Simulation summary

InP/In0.6875Al0.0625Ga0.25As0.75P0.25 on InP(110)
functional: HSE06+SOC
electron barrier from the first layer into the second: -0.197 eV
hole barrier from the first layer into the second: -0.334 eV
calculated first layer's gap: 1.384 eV
calculated second layer's gap: 0.853 eV

Hg₀.₁₈₇₅Cd₀.₈₁₂₅Se/InAs₀.₇₅Sb₀.₂₅ interface grown on GaSb(110)
functional: HSE06+SOC
remark: this method failed a lab check: barrier for electrons
electron barrier from the first layer into the second: -0.044 eV

In₀.₆₈₇₅Ga₀.₃₁₂₅As/In₀.₅Ga₀.₅As interface grown on AlAs₀.₅₆₂₅Sb₀.₄₃₇₅(001)
functional: HSE06+SOC
electron barrier from the first layer into the second: 0.124 eV
hole barrier from the first layer into the second: 0.052 eV
calculated first layer's gap: 0.478 eV
calculated second layer's gap: 0.654 eV

In₀.₅Ga₀.₅P/Si₀.₁₂₅Ge₀.₈₇₅ interface grown on GaAs(110)
functional: HSE06+SOC
remark: this method failed a lab check: barrier for electrons
electron barrier from the first layer into the second: -0.257 eV

MgS₀.₆₈₇₅Se₀.₀₆₂₅Te₀.₂₅/CdS₀.₈₁₂₅Se₀.₁₈₇₅ interface grown on InP(001)
functional: HSE06+SOC
electron barrier from the first layer into the second: -1.371 eV
hole barrier from the first layer into the second: 0.192 eV
calculated first layer's gap: 3.084 eV
calculated second layer's gap: 1.905 eV

In₀.₆₂₅Al₀.₀₆₂₅Ga₀.₃₁₂₅As/In₀.₂₅Ga₀.₇₅As₀.₅₆₂₅Sb₀.₄₃₇₅ interface grown on InP(001)
functional: HSE06+SOC
electron barrier from the first layer into the second: 0.314 eV
hole barrier from the first layer into the second: -0.453 eV
calculated first layer's gap: 0.630 eV
calculated second layer's gap: 0.491 eV

gallium phosphide/aluminum phosphide interface grown on AlP(110)
functional: HSE06+SOC
electron barrier from the first layer into the second: -0.573 eV
hole barrier from the first layer into the second: 0.622 eV
calculated first layer's gap: 2.201 eV
calculated second layer's gap: 2.250 eV
experimental value: the interface of AlP with GaP (zincblende): valence band offset = 0.55 eV (GaP's edge is the higher)

zinc telluride/CdS₀.₆₈₇₅Te₀.₃₁₂₅ interface grown on ZnTe(001)
functional: HSE06+SOC
electron barrier from the first layer into the second: -1.196 eV
hole barrier from the first layer into the second: 0.511 eV
calculated first layer's gap: 1.989 eV
calculated second layer's gap: 1.304 eV